Compound	Space group	Case	Method	Remark	Isotropic hyperfine constant a(²⁹Si) [MHz]	Silicon-29 dipolar hyperfine coupling constant (A∥ − A$_{iso}$)/2 [MHz]
4H-SiC	-	complex formed by substitutional As on the Si site and substitutional vanadium on the Si site, 4H polytype, charge +1, spin 1/2, on the hexagonal site of Si and the quasi-cubic site of Si, about Cs symmetry, nucleus: Si with 4 C at 1.87 to 1.90 Å, 3.04 Å from the atom with the most spin	HSE06	the isotropic part lacks core polarization	-39.3	-2.53
diamond cubic Si	-	Au–Bi defect pair ($\mathrm{Au_{Si}}$–$\mathrm{Bi_{Si}}$), charge +1, spin 3/2, about C3v symmetry, nucleus: Si with 4 Si at 2.35 to 2.36 Å, 5.69 Å from the atom with the most spin, mean of 3 alike	DD-PBE0 on HSE06 geometries	the ground state is unsure; the isotropic part lacks core polarization	-6.21	-1.76
beta-Si$_3$N$_4$	-	substitutional Tc on the Si site ($\mathrm{Tc_{Si}}$), charge +1, spin 1, about Cs symmetry, nucleus: Si with 4 N at 1.72 to 1.76 Å, 3.23 Å from the atom with the most spin, mean of 2 alike	HSE06	the isotropic part lacks core polarization	-9.65	-1.20
zinc blende SiGe	F$\bar{4}$3m, no. 216	substitutional Cr on the Si site ($\mathrm{Cr_{Si}}$), an ordered alloy, charge -1, spin 3/2, about C3v symmetry, nucleus: Si with 4 Ge at 2.37 to 2.41 Å, 3.87 Å from the atom with the most spin, mean of 3 alike	DD-PBE0 on HSE06 geometries	may be spin-contaminated; the isotropic part lacks core polarization	-4.76	0.26
HfSiO4	I41/amd	P on Si's site next to Y on Hf's site, charge -1, spin 1/2, about C1 symmetry, nucleus: Si with 4 O at 1.62 to 1.63 Å, 5.47 Å from the atom with the most spin	DD-PBE0 on HSE06 geometries	this charge is never the stable one; the isotropic part lacks core polarization	-1.81	-0.23
α-quartz SiO2	P3221	Mg on Si's site next to Mg on Si's site, charge -1, spin 1/2, about C1 symmetry, nucleus: Si with 4 O at 1.60 to 1.70 Å, 2.63 Å from the atom with the most spin	DD-PBE0 on HSE06 geometries	the isotropic part lacks core polarization	9.78	-0.68